Computed values

The reaction phenol → OPh* + H* (by O-H scission, opening one of the surface's Si-O bonds) on amorphous SiO2 with 4.1 OH per nm² (1.45 nm² cell) was studied in ωB97M-V//r2SCAN+rVV10 (remark: r2SCAN+rVV10 missed its lab check on barriers; a lower path may exist; one patch of a glass that a learned potential made; the slab has a lower form), where its transition-state energy relative to the separated reactants equals 0.54 eV.